## amorphous InGaO_x (In/Ga = 1/2), O atom (bonded to 2 In and 1 Ga at 1.89 to 2.17 Å), quenched sample no. 6, free of defects
DFT-r2SCAN results
remark: such values missed their lab check; a learned potential made the glass
quadrupole coupling C_Q of ¹⁷O: 5.18 MHz
field-gradient asymmetry η: 0.64

## wurtzite AlN co-doped with Zn (8.33% of cation sites) and Hf (8.33% of cation sites), Al40Zn4Hf4N48 SQS (one configuration), (0001) film strained biaxially by -1%, homogeneous +P to -P or reverse switching through the layered hexagonal structure
r2SCAN+rVV10 results
mean travel of the anions relative to the cations: 1.188 Å
effective charge of an anion over its travel: -2.95 e

## decomposition Al(CH3)3* → Al(CH3)2* + CH3* at 1.2 iPr-dad nm⁻² precoverage on Al/Ni-terminated NiAl(110), 1.64 nm² cell, iPr-dad: 1,4-diisopropyl-1,4-diazabutadiene
harmonic transition-state theory on r2SCAN+rVV10//rev-vdW-DF2 results
remark: the same calculation in rev-vdW-DF2 missed its lab check on clean surfaces' barriers
log10 of the forward rate constant in s⁻¹ (200 °C): 11.8
log10 of the forward rate constant in s⁻¹ (300 °C): 12.0
log10 of the forward rate constant in s⁻¹ (400 °C): 12.1
log10 of the backward rate constant in s⁻¹ (300 °C, per site at unit coverages): 9.3
log10 of the reaction probability per collision from the gas (300 °C, if the layer doesn't block it): 0.0

## Si (silicon), complex of substitutional gallium and substitutional sulfur (GaSi–SSi), spin-polarized, total moment 0 μB at charge state +1 and 1 μB at charge state 0
DD-r2SCAN results
remark: such values missed their lab check
relaxation energy (charge +1, from the geometry of charge 0): 0.05 eV
Huang Rhys factor (charge +1, from the geometry of charge 0): 2.2
effective phonon energy (charge +1, along the +1/0 configuration coordinate): 21 meV
relaxation energy (charge 0, from the geometry of charge +1): 0.04 eV
Huang Rhys factor (charge 0, from the geometry of charge +1): 2.1
effective phonon energy (charge 0, along the +1/0 configuration coordinate): 20 meV

## Mg on Ga's site with added H near the interface of pseudomorphic Al0.25Ga0.75N on GaN(0001), 4.0 Å into the Al0.25Ga0.75N from interface 1, the Ga face, (0001), of GaN against Al0.25Ga0.75N
DFT-r2SCAN results
remark: one site in one model; not checked against measurements
passivation reaction energy (negative if exothermic) exchanging atoms with H2 molecules (Fermi level at mid-gap of GaN): 0.13 eV

## a-In–Ga–Zn–O with cation ratio In:Ga:Zn = 2:1:3, Ga atom (bonded to 4 O; 3.50 Å from the defect) at an O vacancy holding one H (charge -1; as H on metal; the missing O was bonded to 1 Ga and 3 Zn; nearest metals Ga at 1.8 Å, Zn at 1.9 Å, Zn at 2.5 Å, Zn at 2.9 Å and Zn at 3.3 Å)
LAK on r2SCAN geometries results
remark: such values missed their lab check; a learned potential made the glass; it may ionize in a larger cell; metals trap two of the electrons, and in HSE06 such forms are almost never as stable as charge +1; the sign means little, as η is near 1
quadrupole coupling C_Q of ⁷¹Ga: -5.6 MHz

## splitting of a free SnF4(CO) molecule into neutral SnF3(CO) and F fragments
CCSD(T)//ωB97X-D3(BJ) results
remark: not checked against measurements
bond dissociation energy at 0 K: 4.81 eV

## beta-silicon nitride, phosphorus on the silicon site (PSi), 1E20 defects/cm3 of charge -3, P shifted off its lattice site (interstitial-like, adjacent vacancy), no phonon scattering by carriers, single-mode RTA, 300 K
PBEsol (partly with r2SCAN force constants) + T-matrix and Boltzmann transport results
remark: the same calculation in r2SCAN missed its lab check on dopants that give free carriers; the defect's scattering is probably a little low; may not be converged in the phonon mesh; this method makes the pure crystal's conductivity far too high
phonon frequency (below which 50% of the heat is carried): 2.6 THz
phonon mean free path (below which 50% of the heat is carried): 360 nm

## VN (vanadium nitride) [P-6m2, hexagonal], vacancy-mediated migration of chromium, substituting for V, as a complex with a vacant V site
DFT-r2SCAN results
remark: not checked against measurements; activation energies built on it missed their lab check
migration barrier (within the (001) plane): 2.50 eV
upper bound on the migration barrier (in all three dimensions): 2.59 eV
top of the highest hop in which the guest moves (above the lowest guest-vacancy pair): 2.50 eV

## a-Ga2O3, Ga atom (bonded to 4 O; 3.77 Å from the defect) at an O vacancy with one H 2.5 Å away (charge -1; as H on metal; the missing O was bonded to 3 Ga; the metals nearest to the vacant site are Ga at 1.1 Å, Ga at 1.6 Å, Ga at 2.5 Å, Ga at 3.1 Å and Ga at 3.4 Å)
HSE06 on r2SCAN geometries results
remark: such values missed their lab check; a learned potential made the glass; metals trap two of the electrons
quadrupole coupling C_Q of ⁷¹Ga: -17.5 MHz

## amorphous In-Zn oxide (In:Zn = 5:1), O atom (bonded to 3 In; 3.16 Å from the defect) at an O vacancy holding one H (charge +1; as H on metal; the missing O was bonded to 3 In; nearest metals In at 1.9 Å, In at 2.0 Å, In at 2.1 Å, Zn at 3.5 Å and In at 3.5 Å)
LAK on r2SCAN geometries results
remark: such values missed their lab check; a learned potential made the glass
quadrupole coupling C_Q of ¹⁷O: 5.21 MHz

## InGaZnO4 (amorphous), reaction In-O + HCl → In-Cl + H-O of one molecule with one In-O bond, typical In–O bond of 2.15 Å, with 5 O around the attacked In and 1 Ga, 1 Zn and 2 In on the leaving O, at angles of 105°, 106° and 120° to the bond
r2SCAN on r2SCAN+rVV10 geometries results
remark: the same calculation in r2SCAN+rVV10 missed its lab check on reaction energies; a learned potential made the glass; other bonds change too; the search is unsure in glasses with a metal; the molecule falls apart with no barrier
reaction energy (from the free gas and the empty glass, negative if favourable): 1.31 eV

## MoOCl3(a) → MoCl3(a) + O(a) on the Mo(110) surface with a preadsorbed chlorine density of 8.0 atoms/nm², supercell area of 1.12 nm²
harmonic transition-state theory on rev-vdW-DF2 results
remark: this method missed its lab check on clean surfaces' barriers; the layer rearranges into a higher form than its reference, and a lower one may exist; may be too fast, as any rise to the separated fragments isn't counted
log10 of the forward rate constant in s⁻¹ (200 °C): 3.9
log10 of the forward rate constant in s⁻¹ (300 °C): 5.5
log10 of the forward rate constant in s⁻¹ (400 °C): 6.6
log10 of the reaction probability per collision from the gas (300 °C, if the layer doesn't block it): -6.5

## a-In–Ga–Zn–O with cation ratio In:Ga:Zn = 3:1:2, O atom (neighbours Ga at 1.88 Å (which has 4 O), Zn at 1.94 Å (4 O), In at 2.13 Å (5 O), In at 2.39 Å (6 O)), quenched structure 5, no defects, broadening of 1 eV, energy axis shifted so the ZnO peak matches experiment
r2SCAN with a full core hole results
remark: not checked against measurements; a learned potential made the glass
peak cross-section of the O K-edge absorption (1st of 2 peaks): 1.16 Mb
peak cross-section of the O K-edge absorption (2nd of 2 peaks): 0.84 Mb

## reaction [CH3][N]1[SiH]2[N]([CH3])[C]12[CH3]* → cyclo[C(CH3)(NCH3)N(CH3)SiH]* on Ni(111)
rev-vdW-DF2 results
remark: this method missed its lab check; it probably has a faster way to split; only an estimate, as no saddle converged; the top lies below the separated reactants or products
activation barrier from the adsorbed reactant: 0.77 eV
energy of the transition state relative to the gas-phase reactant: -2.84 eV

## amorphous Al2O3 with 7.2 OH per nm², C atom (bonded to 3 H and N; one of 4 alike) of intact adsorbed Hf(NEtMe)4, coverage 0.45 per nm²
r2SCAN on r2SCAN+rVV10 geometries results
remark: one small patch, and a learned potential made the glass; the surface is metastable, as it has a lower form; at best metastable, as a reacted form is lower
Bader charge of C (ground state): 0.32 e
Bader charge of C (with the core hole, counting its charge): -0.78 e
adsorbate's gain of Bader electrons with the core hole (which overstates the charge transfer): 0.08
range of the initial-state C 1s shifts over the like atoms (highest less lowest): 0.54 eV

## H-decorated C_O defect in the near-interface region of a-Al2O3 on bixbyite In2O3(001), depth into In2O3 (bixbyite) from interface 1: 6.2 Å
DFT-r2SCAN results
remark: one site in one model; includes a wider rearrangement of the stack; not checked against measurements
binding energy (positive if bound) relative to a free H atom (charge +3 before and after): 3.12 eV
binding energy (positive if bound) relative to a free H atom (charge +2 before and after): 2.82 eV
binding energy (positive if bound) relative to a free H atom (Fermi level at the CBM of bixbyite In2O3): 3.01 eV

## a Ga dangling bond (backed by three N) near the interface of SiO2 on the polar faces of GaN, 0.7 Å into the GaN from interface 1, the Ga face, (0001), of GaN against SiO2, total charge 0, reaction: Ga• + HCl → Ga-Cl + H
DFT-HSE06 results
remark: one path at one site in one model; the released atom ends up bonded, not free; an end point may not be fully relaxed; more than one step, with one saddle converged; not checked against measurements
energy of the transition state relative to the neutral dangling bond alone and HCl in the gas: 1.60 eV

## Zn single atom on a free-standing 1H-WSe2 monolayer with a single O-for-Se substitution in the top Se layer, deposited from above, final relaxed position, 81 atoms in the periodic sheet
HSE06+rVV10 on r2SCAN+rVV10 geometries results
highest filled level relative to the vacuum (on the atom's side): -5.58 eV
lowest empty level relative to the vacuum (on the atom's side): -3.63 eV

## reaction H2* → 2 H* on Si-terminated PtSi(011) (axes b < a < c) precovered with 15.8 Si per nm², supercell area of 1.58 nm²
optB88-vdW//rev-vdW-DF2 results
remark: the same calculation in rev-vdW-DF2 missed its lab check on clean surfaces' barriers; the surface itself rearranges; the layer rearranges into a lower form than its reference; an adsorbed state may be short-lived; the search may have missed a lower arrangement of the layer
reverse activation barrier from the separately adsorbed products: 2.15 eV

## Al vacancy close to the SiO2/Al0.25Ga0.75N interface for the two polar orientations of Al0.25Ga0.75N, 1.4 Å deep in Al0.25Ga0.75N from interface 2, the N-polar (000-1) face of Al0.25Ga0.75N in contact with SiO2, 4-fold N coordinated
DFT-HSE06 results
remark: one site in one model; the defect moves or rebonds away from this site
net spin moment (charge state +1): 2 μB
shortest distance across the vacancy, N-N (charge state +1): 1.28 Å
largest Hirshfeld spin of one atom, on N (charge state +1): 0.96 μB

## NiSi2 [Fm-3m], Hf on Si's site
DFT-r2SCAN results
remark: not checked against measurements
solution energy (against bulk Hf and bulk Si): 0.15 eV

## HfO2 [Pca21], C on O's site, on the O site with 3 Hf neighbours at a mean 2.10 Å, net spin 0 μB at charge 0 and 1 μB at charge -1, in a metastable form at charge -1
DD-r2SCAN results
transition level above valence band (0/-1): 3.35 eV
transition level below conduction band (0/-1): 3.53 eV

## ZnO (zinc oxide), osmium on the zinc site (OsZn), most stable geometry for each charge state
DD-r2SCAN results
remark: not checked against measurements
lowest principal value of the elastic dipole (positive if it expands the crystal) (charge +2, Fermi level at the valence band top): 7.0 eV
middle principal value of the elastic dipole (positive if it expands the crystal) (charge +2, Fermi level at the valence band top): 12.7 eV
highest principal value of the elastic dipole (positive if it expands the crystal) (charge +2, Fermi level at the valence band top): 12.7 eV

## 5-layer WS2 with AbA BaB AbA BaB AbA stacking, sites labeled bottom to top, uppercase for anions and lowercase for cations
optB86b-vdW results
remark: not checked against measurements; this method probably binds layers somewhat too strongly
interlayer binding energy (per interface): 25.41 meV/Å²

## fluorine-passivated anatase TiO2(101), 5.2 terminal + 5.2 bridging F per nm², C atom (bonded to H and 2 O) of intact adsorbed HCOOH, coverage = 0.86/nm2
r2SCAN ΔSCF on r2SCAN+rVV10 geometries results
remark: its lab check passed, but had no case like this; less sure, as electrons probably drifted into a level that the hole pulls down
core-level C 1s binding energy (from the vacuum level of the adsorbate-free surface, calibrated to one measured line): 296.08 eV

## 4H-silicon carbide, complex of titanium on the silicon site and interstitial fluorine (Ti_Si–F_i), polytype 4H, +1 charge state, near-C_3v site symmetry
RPBE at r2SCAN's lattice results
bond length F-C (at the defect): 1.453 Å

## α-cristobalite SiO2(101) with a single-silanol density of 4.9 nm⁻², band of the O-C stretch of CH2 bonded to C and O (mixed with the rock of CH3 bonded to C; the 2nd highest in wavenumber of 3 such; one mode per cell) at the reacting site after the step O-H* + Hf(OEt)4 → O-Hf(OEt)3* + EtOH, 1.6 nm² surface cell
r2SCAN+rVV10 results
remark: such values missed their lab check in r2SCAN+rVV10; the product may have lower forms
harmonic wavenumber: 1128 cm-1

## amorphous In-Ga-Zn oxide (In:Ga:Zn = 1:1:2), Zn atom (bonded to 4 O; 3.24 Å from the defect) at an O vacancy holding two H (charge 0; as two H on metals; the missing O was bonded to 2 In and 2 Zn; nearest metals Zn at 1.8 Å, In at 2.2 Å, In at 2.4 Å, Zn at 2.6 Å and Ga at 3.3 Å)
LAK on r2SCAN geometries results
remark: such values missed their lab check; a learned potential made the glass
quadrupole coupling C_Q of ⁶⁷Zn: -20.4 MHz

## S/Au(100) (single adatom)
transition-state theory on RPBE with r2SCAN+rVV10's prefactor results
remark: the same calculation in r2SCAN+rVV10 missed its lab check on barriers
rate per path of hopping in the easiest direction (25 °C): 2.6e+06 s⁻¹
rate per path of hopping in the easiest direction (100 °C): 4e+07 s⁻¹
rate per path of hopping in the easiest direction (250 °C): 8.8e+08 s⁻¹
rate per path of hopping in the easiest direction (400 °C): 4.9e+09 s⁻¹

## RhSi (rhodium silicide) [Pnma, orthorhombic], vacancy-mediated migration of nickel, Rh-substitutional, in a pair with V_Rh, axes chosen so that c > a > b
RPBE on r2SCAN geometries results
remark: not checked against measurements
solute-vacancy binding energy (positive if they attract): 0.15 eV

## a-In–Ga–Zn–O with cation ratio In:Ga:Zn = 1:2:1, O atom (bonded to 1 In, 1 Ga and 1 Zn; 2.53 Å from the defect) at interstitial H (charge -1; as a hydroxyl; nearest metals Ga at 2.3 Å, Ga at 2.3 Å, Zn at 2.8 Å, Zn at 3.0 Å and In at 3.0 Å)
LAK on r2SCAN geometries results
remark: such values missed their lab check; a learned potential made the glass; metals trap two of the electrons, and in HSE06 such forms are almost never as stable as charge +1; includes a lasting rearrangement of the glass
quadrupole coupling C_Q of ¹⁷O: 4.89 MHz